Simulation summary

When MoNbS<sub>3</sub>Se (P3m1) is calculated with DFT (LDA), the formation energy is -1.0 eV per atom. When SbAlPAs (P3m1) is calculated with TPSS, the formation energy is -0.1 eV per atom. We ran DFT-PBEsol on MoN (P6<sub>3</sub>/mmc) and found that its formation energy is -0.6 eV per atom. As measured, MoN (phase not stated) has a formation enthalpy of -17 kcal/mol, or -0.369 eV/atom. We ran DFT (LDA) on Cu<sub>4</sub>SSe (Amm2) (remark: doubtful: it includes the strain energy of another functional's geometry) and found that its formation energy is 0.0 eV per atom. When AlN (F-43m) is calculated with DFT-PBE (remark: doubtful: it includes the strain energy of another functional's geometry), the formation energy is -1.4 eV per atom. When AlN (P63mc) is measured, the formation enthalpy is -76.1 kcal/mol (298 K, dissociation pressure). We ran rSCAN on YAl5N6 (P-3m1) (remark: doubtful: it includes the strain energy of another functional's geometry) and found that its formation energy is -1.4 eV per atom. When ScSn<sub>2</sub>Ta (Pmn2<sub>1</sub>) is calculated with DFT-PBEsol, the formation energy is -0.1 eV per atom. When Mg2CdCaS4 (Cm) is calculated with DFT-PBEsol, the formation energy is -1.3 eV per atom. We ran SevenNet-0 (machine-learned potential) on GeSi (R3m) and found that its formation energy is 0.0 eV per atom. When SnBiSbSe4 (R3m) is calculated with DFT (LDA), the formation energy is -0.3 eV per atom. When Al<sub>2</sub>AsB<sub>4</sub>N<sub>5</sub> (P3m1) is calculated with PBE+D3(BJ), the formation energy is -0.6 eV per atom. We ran r2SCAN+rVV10 on BiGe<sub>2</sub>SbTe<sub>5</sub> (R3m) (remark: doubtful: it includes the strain energy of another functional's geometry) and found that its formation energy is -0.1 eV per atom. We ran DFT-PBEsol on Ag5CdGe2 (Pmm2) and found that its formation energy is 0.1 eV per atom. We ran DFT (LDA) on I<sub>6</sub>Mg<sub>2</sub>Pb (R3m) and found that its formation energy is -1.4 eV per atom. When C14 Laves phase Ru<sub>2</sub>Zr is calculated with DFT-r2SCAN, the formation energy is -0.4 eV per atom. We ran PBE+D3(BJ) on NbS<sub>2</sub>Se<sub>2</sub>W (P3m1) and found that its formation energy is -0.9 eV per atom. We ran DFT-PBEsol on In4ScSbAs5N (P3m1) and found that its formation energy is 0.0 eV per atom. We ran DFT-PBE on Al4AsPTe3 (P-6m2) and found that its formation energy is 0.1 eV per atom. We ran rVV10 on CrTaSe2Te2 (P-6m2) (remark: not the ground state) and found that its formation energy is -0.4 eV per atom. We ran revPBE on Ag<sub>2</sub>InSe<sub>4</sub>Y (I-4) and found that its formation energy is -0.7 eV per atom. When GaInTe<sub>2</sub> (P4/mmm) is calculated with PET-MAD-S 1.6 (machine-learned potential), the formation energy is -0.3 eV per atom. When IrCu2Al3 (Fmm2) is calculated with LAK (remark: doubtful: it includes the strain energy of another functional's geometry), the formation energy is -0.2 eV per atom. When Mn3TeO6 (R-3) is calculated with DFT-PBE (remark: not the ground state), the formation energy is -1.3 eV per atom. When K2ScTa2O8 (P4/mmm) is calculated with DFT-PBE, the formation energy is -2.3 eV per atom.